Computed values

[RPBE ΔSCF on r2SCAN+rVV10 geometries] bare Ru(0001), surface Ru atom (bonded to H and 9 Ru; level with the adsorbate-free surface's top heavy atom; one of 2 alike) beside the adsorbed product of the step Me* → CH2* + H* (earlier: Me is adsorbed alone), coverage 0.99 per nm² (remark: the product may have lower forms): Ru 3d5/2 XPS peak position on a Fermi-referenced binding-energy scale calibrated with one measured line = 279.71 eV, EB(Ru 3d5/2) − EB(substrate Ru 3d5/2) = -0.29 eV
[RPBE ΔSCF on r2SCAN+rVV10 geometries] bare, unpassivated (110) RuAl, surface Ru atom (bonded to 6 Al and 4 Ru, and to 2 C and Ru of the adsorbate; 0.3 Å above the adsorbate-free surface's top heavy atom; one of 2 alike) beside intact adsorbed (2,4-dimethylpentadienyl)(ethylcyclopentadienyl)ruthenium, surface coverage 1.00 nm⁻² (remark: its lab check passed, but had no case like this; partly dissociated, with a bond stretched by over 18%; its calibration, in a metal, may not carry over): Ru 3d5/2 XPS peak position on a Fermi-referenced binding-energy scale calibrated with one measured line = 279.23 eV